Computed values

* FrScO2 (#33): r²SCAN mh* (∥ c) 2.0 m_e, hole effective mass along the b axis 2.7 m_e, hole mass along the a-axis 4.5 m_e
* C7H11ClN2OS (#5): r2SCAN+rVV10 effective hole mass 7° away from the [10−1] direction 11 m_e, hole effective mass along the b axis 17 m_e, mh at 27° to the (001) plane normal 25 m_e
* ordered Mg0.5Zn0.5Te (#160): r2SCAN+rVV10 hole effective mass in the ab plane 0.50 m_e, mh* (∥ c) 1.7 m_e
* K3SrPu2O9 (Cm): r²SCAN hole effective mass along the b axis 5.9 m_e
* Rb2RaCd2O4 (#12): r²SCAN hole effective mass along the b axis 2.3 m_e, m* of holes at 11° from the c-axis 4.2 m_e, hole effective mass at 11° from the normal to the bc plane 7.2 m_e
* TiSn6F16 (#15): r2SCAN+rVV10 hole effective mass perpendicular to the ab plane 2.2 m_e, hole mass along the a-axis 3.3 m_e, hole effective mass along the b axis 16 m_e
* Sr3TeSe2 (#164): r2SCAN+rVV10 hole effective mass in the ab plane 0.68 m_e, mh* (∥ c) 1.9 m_e
* CaMn2O6 (#12): r2SCAN+U mh at 15° to the (001) plane normal 6.1 m_e, hole mass 15° off the a-axis 13 m_e, hole effective mass along the b axis 18 m_e
* thallium tetrafluoroaluminate (TlAlF4) (#123): r²SCAN hole effective mass in the ab plane 1.0 m_e, mh* (∥ c) 6.6 m_e
* CaPdO3 (#11): r²SCAN hole effective mass along the b axis 1.1 m_e, hole mass along the a-axis 1.3 m_e
* SrZnZr2N4 (#63): r²SCAN hole mass along the a-axis 1.0 m_e, mh* (∥ c) 1.2 m_e, hole effective mass along the b axis 3.4 m_e
* Cs3FeS3 (#64): r2SCAN+rVV10 hole effective mass along the b axis 7.1 m_e, mh* (∥ c) 11 m_e, hole mass along the a-axis 35 m_e